| Crystal | Case | Theory | Closest approach of the molecule's Co to any inhibitor H atom [Å] | Precursor Co height above the top non-hydrogen atom of the undisturbed layer [Å] | net Bader charge of the adsorbed molecule [e] |
|---|---|---|---|---|---|
| bare Cu(111) | dicarbonyl(cyclopentadienyl)cobalt adsorbed on a full inhibitor layer of butanethiol (bound by BuSH → C4H9S* + ½ H2; 6.1 per nm²), 1.48 nm² cell | r²SCAN+rVV10 | 3.19 | 3.4 | 0.00 |